First-principles data

## cubic Cl6ReTl2 [Fm-3m, cubic]
HSE06 results
theoretical energy gap: 2.7 eV

## Tl2IBr [Fm-3m]
DD-r2SCANH with spin-orbit coupling results
theoretical energy gap: 1.8 eV